formula	space group	system	lab value	method	result
Hf7TiO16	P1, No. 1	(100) surface plane	-	r2SCAN+rVV10	E_surf 1.6 J m⁻²
SrPd5	P6/mmm, No. 191	(11-21) surface plane	-	LDA	work function φ 4.6 eV
SrMg9Ag2	I41/amd, No. 141	-	-	r2SCAN	ΔH_f -0.1 eV/atom
TaSe	R-3m, No. 166	-	-	r2SCAN	net spin moment 0.0 μB/atom
SrYPd2	P4/mmm, No. 123	-	-	r2SCAN	B_0 61 GPa
L12 HfIr3	-	(111) surface plane	-	r2SCAN	E_surf 2.7 J m⁻²
RuRh2	I4/mmm, No. 139	(001) surface plane	-	r2SCAN	work function φ 4.8 eV
Sc3HgO	Pm-3m	-	-	r2SCAN+rVV10	ΔH_f -1.7 eV/atom
Ag2SbSe3	Pnma, No. 62	-	-	r2SCAN+rVV10	net spin moment 0.0 μB/atom
tetragonal perovskite barium metatitanate	-	-	band gap = 3.2 eV (tetragonal)	HSE06	calculated band gap 3.4 eV
MgZnSnO4	Imma, No. 74	-	-	r2SCAN for the defects, against the other code's G0W0 band edges	p-type pinning level above the G0W0 valence band edge 2.37 eV; n-type doping limit below the G0W0 CBM -0.19 eV
Li3Mg5PbBi3	R3m, No. 160	-	-	HSE06	calculated band gap 0.5 eV
Hf2Rh3Cd	P-3m1, No. 164	(0001) surface plane	-	r2SCAN	work function φ 4.3 eV
ScPd7Si2	I4/mmm	(118) surface	-	r2SCAN	E_surf 1.6 J m⁻²
Ra3MoN4	Pbca, No. 61	-	-	r2SCAN	B_0 47 GPa
niobium dioxide fluoride	Cc, No. 9	-	-	r2SCAN	atomic volume 15 Å³ per atom
Zr4VNi4P4	I4/m, No. 87	-	-	r2SCAN	shear modulus G 101 GPa; modulus of elasticity 258 GPa
Al2(CN2)3	R-3c, No. 167	-	-	G₀W₀@r2SCAN	calculated G₀W₀ gap 5.55 eV
InGa7Sb8	F-43m, No. 216	-	-	HSE06 with spin-orbit coupling where it matters, at 300 K	valence-band DOS effective mass m_d* from HSE06 0.44 m_e
La4Au	C2/m, No. 12	-	-	PBEsol	ΔH_f -0.3 eV/atom
Magnéli phase tetravanadium heptoxide	-	-	cohesive energy = 6.0567 eV per atom (triclinic, 0 K)	r2SCAN	ρ 4.76 g/cm^3; ΔE vs. competing phases -4 meV/atom; cohesive energy (E_coh) 6.18 eV/atom; total density of states (TDOS) at E_F 0.34 per eV per atom
Dy2Rh3Si5	C2/c, No. 15	(010) surface plane	-	r2SCAN	E_surf 1.6 J m⁻²
AgMoO2(AsO4)	Pnma	(001) surface	-	r2SCAN	ionization energy 7.5 eV
ZrPdSi	Pnma, No. 62	neutral Pd-site vacancy (V_Pd), Pd-rich	-	r2SCAN	defect formation energy 2.8 eV
FeCo6	I4/mmm, No. 139	(001) surface plane	-	r2SCAN	E_surf 2.6 J m⁻²
MgTa2N3	P63/mcm, No. 193	(11-20) surface plane	-	the study of adsorption in HSE06+D4 (starting from r2SCAN's structures)	HSE06-D4 E_ad of O -2.90 eV
ScVB4	P6/mmm, No. 191	(0001) surface plane	-	PBEsol	work function φ 3.3 eV
Y3PdSn3	C2/m, No. 12	-	-	r2SCAN	ΔH_f -0.9 eV/atom
Th4Ru7Sb6	Im-3m, No. 229	(110) surface plane	-	r2SCAN	E_surf 1.4 J m⁻²
SrZnIn3	I4mm, No. 107	-	-	r2SCAN	shear modulus G 29 GPa; modulus of elasticity 71 GPa
Sn(CO3)2	R-3	interstitial H	-	the study of a defect (r2SCAN+rVV10, against HSE06's band edges)	formation energy of the defect with the Fermi level at mid-gap, under growth conditions that favour it 0.34 eV
hexagonal Sb2Te	P-3m1	(01-13) surface	-	r2SCAN+D4	work function φ 4.3 eV